DFT results

Task: estimate the r²SCAN result for tetragonal Sc2MgTiC [P4/mmm].
Answer: absorptive part ε2 of the interband dielectric function averaged from 800 to 2500 nm 21

Q: What does r²SCAN give for rhombohedral Sc4MgAgIn2 [R-3m]?
A: The absorptive part ε2 of the interband dielectric function averaged from 800 to 2500 nm is 30.